{"formula": "interstitial O near the SiO2/Si(001) interface with 1.5% in-plane biaxial compression", "case": "interface 1, 0.1 Å deep in Si, 2 bonded Si neighbours when charged 0, 2 when charged -2", "xc": "HSE06", "remark": "one site in one model; a metastable level; its rebonding leaves an atom further out short of a bond; this method missed its lab check", "transition level above valence band of Si (-1/-2) [eV]": 0.93, "transition level below conduction band of Si (-1/-2) [eV]": 0.02, "transition level above valence band of amorphous SiO2 (-1/-2) [eV]": 4.48, "transition level below conduction band of amorphous SiO2 (-1/-2) [eV]": 3.00}